First-principles data

r2SCAN on r2SCAN+rVV10 geometries predicts that an N atom (bonded to 2 C, and to In of the surface) of intact adsorbed pyridine on clean InP(110) surface (adsorption density 0.68 nm⁻²) has a N Bader charge (ground state) of -1.37 e.
r2SCAN on r2SCAN+rVV10 geometries predicts that an N atom (in C8H23N2Si; bonded to 2 C and Si) of reacted SiH2(NEt2)2 (turned into C8H23N2Si (with H from the slab, on Ru)) on Ru(0001) slab with H adatoms in threefold fcc sites at full monolayer coverage (adsorption density 0.63 nm⁻²) (remark: other products may be lower) has a N Bader charge (ground state) of -1.56 e, a Bader charge of N with the core hole (hole charge included) of -1.33 e and an adsorbate Bader electron gain in the core-hole state (overstates charge transfer) of 0.51.
r2SCAN on r2SCAN+rVV10 geometries predicts that an N atom (in H8NSi3; bonded to 3 Si) of reacted trisilylamine (split into ClH8NSi3 (with Cl from the slab, with no bond to the surface) and H (on Ge)) on Si0.5Ge0.5(100)-(2×1), with one Cl on each dimer atom (coverage 0.82 per nm²) (remark: one random arrangement of the alloy; other products may be lower) has a N Bader charge (ground state) of -2.31 e, a Bader charge of N with the core hole (hole charge included) of -1.73 e and an adsorbate Bader electron gain in the core-hole state (overstates charge transfer) of 0.10.
r2SCAN on r2SCAN+rVV10 geometries gives an N atom (in C8H25HfN4; bonded to H, 2 C and Hf; donating an H bond to O) of reacted Hf(NMe2)4 (turned into C8H25HfN4 (with H from the slab, on N and O)) on aminated monoclinic HfO2(001), with 3.8 bridging NH2 and 3.8 bridging OH per nm² (coverage 0.95 per nm²) (remark: the surface is metastable, as it has a lower form; other products may be lower) a N Bader charge (ground state) of -1.24 e, a Bader charge of N with the core hole (hole charge included) of -1.24 e and an adsorbate Bader electron gain in the core-hole state (overstates charge transfer) of 0.13.
r2SCAN predicts that Sc on Al's site next to a vacancy of Al in wurtzite AlN (P63mc) (charge -3) has a Bader atomic charge at a single N site (distance to defect centre: 1.7 Å) of -2.15 e, a Bader atomic charge at a single N site (distance to defect centre: 1.9 Å) of -2.32 e, an Al Bader charge averaged over 2 atoms located 2.7 Å from the center of the defect of 2.39 e, a N Bader charge averaged over 2 atoms located 2.7 Å from the center of the defect of -2.28 e, a N Bader charge averaged over 2 atoms located 3.1 Å from the center of the defect of -2.33 e and a Bader atomic charge at a single Al site (distance to defect centre: 3.4 Å) of 2.40 e.
r2SCAN on r2SCAN+rVV10 geometries gives an N atom (in C4H12NOSi; bonded to H, C and Si; accepting an H bond from O, donating an H bond to O) of the adsorbed product of the step O-SiH2(NHtBu)* + OH → O-SiH(NHtBu)(OH)* + H (earlier: SiH2(NHtBu)2 binds at O-H and loses NHtBu as tBuNH2) on α-cristobalite SiO2(101) with 4.9 single silanols per nm² (coverage 0.61 per nm²) (remark: the product may have lower forms) a N Bader charge (ground state) of -1.56 e, a Bader charge of N with the core hole (hole charge included) of -1.38 e and an adsorbate Bader electron gain in the core-hole state (overstates charge transfer) of 0.15.
r2SCAN predicts that an N atom (bonded to 6 Ta at 2.17 to 2.30 Å; 3.1 Å from the defect's centre; 2.2 Å into the electrode from the electrode's other outer plane) at an N vacancy (4.4 Å into the electrode from the electrode's outer plane) in a stack of TaN(001)–amorphous HfO2–TaN(001) junction with O added at an areal density of 4.8 nm⁻² (remark: one small model of the interface; the stack has a lower, rebuilt form) has a N Bader charge (ground state) of -1.83 e.
r2SCAN gives As_N-B_Ga in α-GaN (in the q = +2 charge state) a Bader atomic charge at a single N site (distance to defect centre: 1.5 Å) of -1.67 e, a N Bader charge averaged over 2 atoms located 2.1 Å from the center of the defect of -1.80 e, a Bader atomic charge at a single Ga site (distance to defect centre: 2.9 Å) of 1.47 e, a 2-atom average QTAIM charge for the lower-valued of 2 kinds of Ga site 3.0 Å from the defect centre of 1.44 e, a partial charge q from Bader analysis of one Ga atom 3.0 Å away from the defect center, the higher in signed value of 2 types there of 1.62 e and a Ga Bader charge averaged over 2 atoms located 3.1 Å from the center of the defect of 1.61 e.
r2SCAN on r2SCAN+rVV10 geometries gives a surface N atom (bonded to 5 Ta, and to Si of the adsorbate; 0.7 Å below the adsorbate-free surface's top heavy atom) beside intact adsorbed SiF4 on bare cubic TaN(100), distorted (coverage 0.65 per nm²) (remark: the thin slab distorts; the surface is metastable, as it has a lower form; partly dissociated, with a bond stretched by over 18%) a N Bader charge (ground state) of -1.76 e and a Bader charge of N with the core hole (hole charge included) of -1.46 e.
r2SCAN on r2SCAN+rVV10 geometries gives an N atom (in C6H16HfN2; bonded to 2 C and Hf, and to Zr of the surface) of the adsorbed product of the step O-H* + O-Hf(NEtMe)3* → (O)2Hf(NEtMe)2* + HNEtMe (earlier: Hf(NEtMe)4 binds at O-H and loses NEtMe as HNEtMe) on hydroxylated monoclinic ZrO2(-111), with 4.5 bridging OH per nm² (coverage 0.75 per nm²) (remark: the product may have lower forms) a N Bader charge (ground state) of -1.29 e, a Bader charge of N with the core hole (hole charge included) of -1.21 e and an adsorbate Bader electron gain in the core-hole state (overstates charge transfer) of 0.25.
r2SCAN on r2SCAN+rVV10 geometries predicts that an N atom (in H3N2; bonded to H and N, and to In of the surface) of the adsorbed product of the step N2H4 → NHNH2* + H* (N2H4 dissociates at a bond to H) on clean InAs(110) surface (adsorption density 0.64 nm⁻²) (remark: the product may have lower forms) has a N Bader charge (ground state) of -0.89 e, a Bader charge of N with the core hole (hole charge included) of -0.87 e and an adsorbate Bader electron gain in the core-hole state (overstates charge transfer) of 0.44.
r2SCAN on r2SCAN+rVV10 geometries predicts that an N atom (in C6H19N3OTa; bonded to 2 C and Ta; accepting an H bond from O; one of 2 alike) of the adsorbed product of the step O-Ta(NMe2)4* + H2O → O-Ta(NMe2)3(OH)* + HNMe2 (earlier: Ta(NMe2)5 binds at O-H and loses NMe2 as HNMe2) on La2O3(0001) (hexagonal, hydroxylated, 10.0 OH/nm²) (adsorption density 0.83 nm⁻²) (remark: one of several forms of this termination; the surface is metastable, as it has a lower form; the product may have lower forms; a little less sure, as it converged slowly) has a Bader charge of N with the core hole (hole charge included) of -1.21 e and an adsorbate Bader electron gain in the core-hole state (overstates charge transfer) of 0.17.
r2SCAN gives cleavage through a sheet of interstitial N in the (100) plane of Mo (Im-3m) (2.52 N per nm² or 1 per 4 primitive cells of the plane, neutral cell, cut between atomic planes 1.58 Å apart, with N in the crystal before cleaving) (remark: r2SCAN probably overstates the clean faces' magnetism) a partial charge on nitrogen from Bader analysis of -1.53 e, a d_min(N-Mo) of 1.952 Å and an out-of-plane expansion at the sheet of 0.23 Å.
r2SCAN on r2SCAN+rVV10 geometries predicts that a surface N atom (bonded to 5 Ti, and to Si of the adsorbate; 0.1 Å above the adsorbate-free surface's top heavy atom) beside intact adsorbed SiCl2 on clean TiN(100) surface (adsorption density 0.86 nm⁻²) has a N Bader charge (ground state) of -2.03 e and a Bader charge of N with the core hole (hole charge included) of -1.63 e.
r2SCAN on r2SCAN+rVV10 geometries predicts that an N atom (in C4H13N2Si; bonded to 2 C and Si; accepting an H bond from O) of the adsorbed product of the step O-H* + SiH(NMe2)3 → O-SiH(NMe2)2* + HNMe2 on Ge(100)(2×1) with 0.5 ML OH and 0.5 ML H paired on each dimer, with OH confined to one side of the row (adsorption density 0.78 nm⁻²) (remark: the product may have lower forms) has a N Bader charge (ground state) of -1.55 e, a Bader charge of N with the core hole (hole charge included) of -1.33 e and an adsorbate Bader electron gain in the core-hole state (overstates charge transfer) of 0.14.
r2SCAN on r2SCAN+rVV10 geometries gives an N atom (bonded to 2 C and Ta) of intact adsorbed Ta(NtBu)(NEt2)3 on bare TiSi2 (001) substrate (C54 phase) (adsorption density 0.64 nm⁻²) (remark: the thin slab distorts; the surface is metastable, as it has a lower form; partly dissociated, with a bond stretched by over 18%; at best metastable, as a reacted form is lower; a bond of the surface opens) a N Bader charge (ground state) of -1.20 e.